Calculated properties

| compound | symmetry | case | theory | result |
|---|---|---|---|---|
| Fe7Co5Ni2 | P2/m | +2% uniaxial strain along [001], other dimensions held | MACE-MPA-0 (machine-learned potential) | strain-induced change in total energy 3.958 meV/atom; σ (uniaxial, tension positive) 5.307 GPa |
| ZrReS2Te2 | No. 187 | - | r²SCAN+rVV10 | average volume per atom 23.1 Å³ per atom |